Q: What does LAK on r²SCAN geometries give for AlSb:S (F-43m, N_S = 2.7×10²⁰ cm⁻³, 1.56% of Sb sites) (ordered neutral dopants, r2SCAN+rVV10 lattice parameters of the pristine host, spin-orbit coupling neglected) (remark: not checked against measurements; its carriers are neither clearly free nor bound; the conduction band edge is ill-defined)?
A: The energy shift on doping of the lowest component of the split conduction band minimum is -0.149 eV, the CB-edge spectral weight in the lowest split level is 26 %, the energy shift on doping of the second-lowest component of the split conduction band minimum is 0.034 eV and the spectral weight (split conduction band edge, 2nd-lowest level) is 71 %.

Task: estimate the dielectric-dependent r²SCAN hybrid on r²SCAN geometries result for Ni on Si's site at the C core of the basal 90° Shockley partial in SiC (P63mc) (4H polytype, Burgers vector 1/3⟨1-100⟩, line along ⟨11-20⟩, glide plane (0001), core structure: glide set, with the single-period reconstruction, one defect per 12.3 Å of line) (remark: the same calculation in r2SCAN missed its lab check in Si).
Answer: E<sub>b</sub> to the dislocation (E<sub>b</sub> > 0 attractive), E<sub>F</sub> at midgap, q<sub>core</sub> = 0, q<sub>bulk</sub> = -1 0.72 eV

Task: estimate the DD-RSH-CAM result for As<sub>Se</sub> in Mg1 Se4 Zn3 (P-43m, No. 215) (ordered alloy) (remark: this method missed its lab check on levels).
Answer: ZPL energy for electron capture by the 0 charge state 2.06 eV, reorganization energy for electron capture by the q = 0 defect 0.55 eV, ⟨ħω⟩ (e⁻ capture, initial q = 0) 28 meV, lower bound on the HR factor for electron capture at charge 0 19.8, classical activation energy for non-radiative electron capture by a centre of charge 0 1.03 eV and E<sub>em</sub> (radiative e⁻ capture, initial charge 0) 1.51 eV

Q: What does r²SCAN+rVV10 give for the etch step (*N)2SiF2 + HF(g) + HF(g) → (*N)SiF3 + *NH + HF(g) (HF breaking the Si-N back bond, with a second HF as the proton's relay; once the site has reacted with 1 HF; the site also has a dative bond to *NH2) on β-Si<sub>3</sub>N<sub>4</sub>(0001) at surface densities of 6.0 F nm⁻² and 6.0 NH nm⁻² (simulation box with 1.50 nm² in-plane area) (remark: other bonds change too)?
A: The length of the new silicon–fluorine bond in the reaction product is 1.58 Å and the length of the new nitrogen–hydrogen bond in the reaction product is 1.02 Å.

Q: What does HSE06 on r²SCAN geometries give for a Ga atom (bonded to 4 O; 3.15 Å from the defect) at interstitial H (charge -1; as H on metal; nearest metals Zn at 1.7 Å, Zn at 1.8 Å, Ga at 3.1 Å, Zn at 3.1 Å and Ga at 3.2 Å) in amorphous In-Ga-Zn oxide (In:Ga:Zn = 3:2:1) (remark: such values missed their lab check; a learned potential made the glass; usually not the lowest form at this charge)?
A: The ⁷¹Ga quadrupolar coupling constant C_Q is 11.0 MHz.

Q: What does PBEsol (partly with r²SCAN force constants) + T-matrix and Boltzmann transport give for Br on O's site in beta-Ga2O3 (C2/m) (threefold (two octahedral Ga neighbors) O site, charge +1, no free-carrier scattering, 1e20 defects/cm³) (remark: the same calculation in r2SCAN missed its lab check on dopants that give free carriers; the defect's scattering is probably a little low; the longest shear waves are probably too slow)?
A: The average defect scattering rate of 1 THz phonons from the force-constant difference alone is 0.39 ns⁻¹.

Task: estimate the ωB97X-D3(BJ) result for the gas-phase protolysis SiCl(CH3)2(OH) + H2O → SiCl(CH3)(OH)2 + CH4.
Answer: activation entropy ΔS‡ at 298 K and 1 bar for the singlet pathway from isolated reactants -170.5 J/(mol K) and ΔZPE‡ (singlet, relative to separated reactants) 2.4 kJ/mol

Q: What does r2SCAN meta-GGA give for the •Ga≡As3 defect near the Al<sub>2</sub>O<sub>3</sub>/In<sub>0.5</sub>Ga<sub>0.5</sub>As(110) interface (0.8 Å into the In0.5Ga0.5As from interface 2, the lower (110) face of In0.5Ga0.5As against Al2O3, total charge 0, reaction: Ga• + H2O → Ga-OH + H) (remark: one path at one site in one model; the released atom ends up bonded, not free; the reactants have a lower arrangement; the products have a lower arrangement; only H's modes are counted; not checked against measurements)?
A: The zero-point vibrational energy (ZPVE) correction to the forward barrier height, with H is -0.207 eV, the ZPE correction to E<sub>a</sub>,fwd with D in place of H is -0.146 eV, the change in reverse barrier height due to zero-point energy, H case is -0.087 eV, the ΔE<sub>ZPE</sub>,rev (D) is -0.061 eV, the zero-point energy correction to the reaction energy, with hydrogen is -0.120 eV and the ΔE<sub>ZPE</sub> (reaction, D) is -0.085 eV.

Task: estimate the RPBE result for diffusion of the pair of substitutional Ge and a vacancy on Ru sites along the Σ3 (112)[1-10] symmetric tilt grain boundary in CsCl-type RuAl (remark: not checked against measurements; the defect's lowest form includes an antisite, and might come apart; a path might leave an antisite behind).
Answer: energy barrier to migration along [1-10] 2.02 eV, energy barrier to migration along [11-1] 2.67 eV, lowest-direction migration energy relative to bulk -0.25 eV and migration barrier in the easiest direction minus the bulk's, plus the segregation energy -1.25 eV

Q: What does HSE06 hybrid DFT give for Zn on Al's site next to a vacancy of Al in wurtzite AlN (P63mc) (charge -1, spin 3/2, about Cs symmetry, nucleus: N with 3 Al at 1.86 to 1.89 Å, 3.49 Å from the atom with the most spin, mean of 2 alike)?
A: The smallest-magnitude principal value of the ¹⁴N hyperfine tensor is -1.55 MHz, the ¹⁴N A-tensor eigenvalue of intermediate magnitude is -1.58 MHz, the principal ¹⁴N hyperfine coupling constant of largest magnitude is 33.2 MHz and the core spin-polarisation contribution to the ¹⁴N Fermi contact term is -11.5 MHz.

Q: What does LAK on r²SCAN geometries give for a Ga atom (bonded to 4 O at 1.80 to 1.85 Å) in amorphous InGaO_x (In/Ga = 1/5) (defect-free, melt-quenched sample 4) (remark: such values missed their lab check; a learned potential made the glass)?
A: The ⁷¹Ga quadrupolar coupling constant C_Q is 5.2 MHz.

Q: What does DD-PBE0 give for H_i in a-In-Si-O (In:Si = 14:1) (remark: a learned potential made the glass; the activation energy is too high, to judge by measurements on In-Ga-Zn oxides)?
A: The standard deviation over samples of the barrier to long-range migration out of the deepest site, charge state +1 is 0.12 eV.

Q: What does optB88-vdW//rev-vdW-DF2 give for the reaction HI* → H* + I* on Ru(0001) precovered with 0.6 cymene per nm² (1.59 nm² cell, cymene: p-cymene) (remark: the same calculation in rev-vdW-DF2 missed its lab check on clean surfaces' barriers; the path may rise further; any barrier to entering the layer is left out; only an estimate, as no saddle converged)?
A: The TS energy vs. gas-phase reactant is -0.61 eV.

Q: What does HSE06 hybrid DFT give for the O<sub>N</sub>-V<sub>N</sub> associate in hexagonal gallium(III) nitride (charge +1, spin 1/2, about Cs symmetry, nucleus: N with 4 Ga at 1.94 Å, 4.83 Å from the atom with the most spin, mean of 2 alike)?
A: The local p-channel spin population (PAW-sphere projection) is 0.025 electrons.

Task: estimate the ωB97M-V/SMD//B3LYP-D4 with no outer waters result for the displacement of 3 H<sub>2</sub>O from [Bi(CH<sub>3</sub>N<sub>5</sub>)(OH)(H<sub>2</sub>O)<sub>5</sub>]²⁺(aq) by CH<sub>2</sub>N<sub>5</sub>⁻(aq) to form [Bi(CH<sub>3</sub>N<sub>5</sub>)<sub>2</sub>(OH)<sub>2</sub>(H<sub>2</sub>O)]⁺(aq) (ligand, in any protonation state: 5-aminotetrazolate) (remark: this method missed its lab check; the method's mean absolute error on like measurements is 9.3 log units).
Answer: log stability constant (log₁₀ K) at 25 °C 8.3 and standard reaction Gibbs energy at 25 °C -47.3 kJ/mol

Task: estimate the RPBE ΔSCF on r²SCAN+rVV10 geometries result for an O atom (bonded to C; O-C 1.15 Å; one of 2 alike) of intact adsorbed Mo(CO)6 on clean C54 TiSi<sub>2</sub>(001) surface (surface coverage 0.64 nm⁻²) (remark: not checked against measurements; the thin slab distorts; the surface is metastable, as it has a lower form; at best metastable, as a reacted form is lower; a charge-transfer final state, so the main line may lie higher).
Answer: core-level shift (CLS) of O 1s, after addition of the surface's pre-adsorption work function, with respect to O bound to C in the free hexacarbonylmolybdenum(0) molecule -3.26 eV

Task: estimate the r²SCAN on HSE06 geometries result for Pd on Al's site in alpha-Al2O3 (R-3c) (charge -2, spin 1/2, about C1 symmetry, nucleus: O with 3 Al at 1.80 to 1.92 Å and 1 Pd at 2.30 Å, 2.3 Å from the atom with the most spin).
Answer: N↑ − N↓ in the atom's Voronoi cell 0.068 electrons

Task: estimate the HSE06 on r²SCAN geometries result for an In atom (neighbours O at 2.06, 2.08, 2.14, 2.22 and 2.34 Å; nearest metal Ga at 3.03 Å; 4.93 Å from the defect) at an O vacancy holding one H (charge 0; as H on metal; the missing O was bonded to 2 In and 1 Zn; nearest metals In at 1.9 Å, In at 2.1 Å, Zn at 2.1 Å, Ga at 3.3 Å and Zn at 3.4 Å) in amorphous InGaZnO<sub>4</sub> generated with a cooling rate of 3 K/ps (remark: not checked against measurements; a learned potential made the glass; it may ionize in a larger cell; this method's Ga and In couplings were 30 to 70% too small in two measured radicals; the isotropic part lacks core polarization; this form is never the stable one in HSE06).
Answer: isotropic part of the ¹¹⁵In hyperfine tensor 138 MHz, smallest-magnitude principal value of the ¹¹⁵In hyperfine tensor 137 MHz, A<sub>mid</sub>(¹¹⁵In) (hyperfine principal value of intermediate magnitude) 137 MHz and strongest principal hyperfine coupling to the indium-115 nucleus 141 MHz

Q: What does r²SCAN ΔSCF give for an O atom (neighbours Ga at 1.84 Å (which has 4 O), Ga at 1.90 Å (4 O), Ga at 1.90 Å (5 O)) in amorphous GaZnO_x (Ga/Zn = 2/1) (defect-free, melt-quenched sample 7) (remark: not checked against measurements; a learned potential made the glass)?
A: The ΔBE(O 1s) relative to the O mean in the defect-free film is 0.35 eV.

Task: estimate the PBEsol on r²SCAN geometries result for Pt dissolved in tungsten semicarbide (P-31m, No. 162) (Δμ<sub>i</sub> ≤ 0 and vacancy E<sub>f</sub> ≥ 0 as the only bounds on the rich limits, no limits from other compounds) (remark: not checked against measurements).
Answer: equilibrium E<sub>a</sub> for interstitial diffusion from the ground-state site, W-rich 4.70 eV and equilibrium E<sub>a</sub> for interstitial diffusion from the ground-state site, C-rich 4.81 eV

Q: What does r²SCAN on HSE06 geometries give for the Ga<sub>Mg</sub>-Ga<sub>Mg</sub> associate in periclase (magnesia) (charge -1, spin 1/2, about C2h symmetry, nucleus: Mg with 6 O at 2.01 to 2.12 Å, 4.24 Å from the atom with the most spin, mean of 4 alike) (remark: this charge is never the stable one; the isotropic part lacks core polarization)?
A: The A<sub>iso</sub>(²⁵Mg) is -2.47 MHz and the axial component b of the ²⁵Mg hyperfine tensor (A<sub>∥</sub> = A<sub>iso</sub> + 2b) is -0.23 MHz.

Q: What does r2SCAN meta-GGA give for InGaZnO4 (R3m) with Pb on 11.1% of the Zn sites (1.4×10²¹ cm⁻³) (crystal with Ga and Zn in separate layers, periodic array of neutral dopants, at the undoped r2SCAN lattice) (remark: not checked against measurements)?
A: The average linear lattice strain if the cell were allowed to relax is 0.672 %, the stress-free strain along c is 1.360 %, the strain ⊥ c expected on cell optimisation is 0.328 %, the relative change in lattice parameter per unit dopant concentration is 4.93 Å^3 and the computed change in E<sub>g</sub> due only to the lattice strain from the dopants is -0.095 eV.

Task: estimate the harmonic transition-state theory on r²SCAN+rVV10//rev-vdW-DF2 result for the elementary step SiIOH* + * → OH* + SiI* on Si-terminated Mo<sub>5</sub>Si<sub>3</sub>(110) (remark: the same calculation in rev-vdW-DF2 missed its lab check on barriers; the barrier may be too low, as DFT didn't follow the whole path).
Answer: decadic logarithm of the forward rate coefficient in s⁻¹ at 200 °C 2.8, decadic logarithm of the forward rate coefficient in s⁻¹ at 300 °C 4.4, decadic logarithm of the forward rate coefficient in s⁻¹ at 400 °C 5.6 and lg(k<sub>rev</sub>/s⁻¹) at 300 °C, site-normalised, unit coverages 6.1

Task: estimate the HSE06+D3(BJ) result for an O vacancy plus N close to the interface between amorphous SiO<sub>2</sub> and a MoS<sub>2</sub> monolayer (1.8 Å into the a-SiO<sub>2</sub> from interface 1) (remark: one site in one model; this method missed its lab check).
Answer: isotropic 14N hyperfine splitting constant of the atom bearing the most spin density, in the 0 charge state 22.7 MHz

Q: What does ωB97M-V/SMD//B3LYP-D4 give for the INT3 species formed when aqueous HF cleaves the Zr-O bond of the ZrO<sub>2</sub> cluster model Zr(OH)<sub>3</sub>-OZr(OH)<sub>3</sub> (4 further explicit waters, etchant at 1 mol/L, a path on which the metal first binds the new group; at this point: with the bond whole and a new group other than water on the metal)?
A: The Wiberg bond order between the central Zr and the leaving O is 0.22, the IAO-derived charge of the zirconium center is 1.78 e, the IAO charge q(O) of the leaving atom is -0.68 e and the WBI of the newly formed Zr–F bond is 0.61.

Q: What does HSE06 hybrid DFT give for the As<sub>Si</sub>-C<sub>O</sub> associate in low quartz (silicon dioxide) (overall spin moment 1 μB when the defect charge is 0, 0 μB when it is -1) (remark: it has rearranged away from the named sites; such values missed their lab check)?
A: The emission FWHM at 0 K for electron capture in charge state 0 is 0.63 eV and the full width at half maximum of the emission band at 0 K for hole capture at charge -1 is 0.63 eV.

Task: estimate the harmonic transition-state theory on r²SCAN+rVV10//rev-vdW-DF2 result for the reaction Ti(CH3CH(CH2)CH3)CpCl2* → Ti(CH3C(CH2)CH3)CpCl2* + H* on Al-terminated γ-TiAl(110) (remark: the same calculation in rev-vdW-DF2 missed its lab check on barriers; the energy of spin polarization is rev-vdW-DF2's; the barrier may be far too high, as the path may not begin at the reactant's lowest pose; the slab's lower magnetic state isn't used; further bonds break past the saddle).
Answer: decadic logarithm of the forward rate coefficient in s⁻¹ at 200 °C 6.7, decadic logarithm of the forward rate coefficient in s⁻¹ at 300 °C 7.8, decadic logarithm of the forward rate coefficient in s⁻¹ at 400 °C 8.6 and lg(k<sub>rev</sub>/s⁻¹) at 300 °C, site-normalised, unit coverages 9.0

Q: What does DFT (PBEsol) give for Al-doped, O-deficient tetragonal ZrO<sub>2</sub> (P42/nmc) with Al on 12.5% of cation sites and compensating vacancies on 3.12% of O sites (0% biaxial strain relative to the polar phase's (001) plane, lowest-energy orientation for this phase, one Zr<sub>28</sub>Al<sub>4</sub>O<sub>62</sub> SQS cell) (remark: not checked against measurements; the tetragonal cell is distorted, and is tetragonal only on average)?
A: The smallest of the three pseudocubic lattice parameters is 5.019 Å, the intermediate axis length of the pseudocubic unit cell is 5.052 Å and the maximum pseudocubic lattice parameter is 5.225 Å.

Task: estimate the RPBE on r²SCAN geometries result for an extra Ti atom in amorphous Ni60Nb40 (relaxed from the largest voids, mean over sites) (remark: the same calculation in r2SCAN missed its lab check; a learned potential made the glass; single hops understate the barrier to diffusion).
Answer: minimum single-hop barrier 1.19 eV

Task: estimate the HSE06 hybrid DFT result for V_O near the Al<sub>2</sub>O<sub>3</sub>/GaAs(001) interface (As-terminated GaAs) (2.2 Å into the amorphous Al2O3 from interface 1, the upper As-terminated (001) face of GaAs against Al2O3, total charge +1, reaction: H in the O vacancy → the vacancy + H on a nearby anion) (remark: one path at one site in one model; an end point may not be fully relaxed; not checked against measurements).
Answer: energy difference between final and initial states, E<sub>f</sub> − E<sub>i</sub> 1.51 eV

Task: estimate the HSE06 hybrid DFT result for oxygen vacancy near the a-ZrO<sub>2</sub>/a-SiO<sub>2</sub> interface (a-ZrO<sub>2</sub> side, 5.7 Å from interface 2, site with 3 Zr nearest neighbors) (remark: one site in one model; a lower structure may be missing; this method missed its lab check; includes rebonding).
Answer: vertical charge transition level above the VBM of amorphous ZrO<sub>2</sub> (charge +2 → +1) 5.11 eV, Franck-Condon relaxation energy in charge state +1 after the vertical transition from +2 1.71 eV, vertical charge transition level above the VBM of amorphous ZrO<sub>2</sub> (charge +1 → +2) 1.77 eV, Franck-Condon relaxation energy in charge state +2 after the vertical transition from +1 1.63 eV and ΔQ (+2/+1) 18.0 amu^½ Å

Q: What does r2SCAN meta-GGA give for intragranular diffusion of Sb in bulk Rh (remark: this method missed its lab check)?
A: The energy penalty for substitutional occupancy by Sb relative to its most stable state there is 0.00 eV and the energy of the Sb_Rh–v_Rh pair above the most favourable Sb configuration there is 1.39 eV.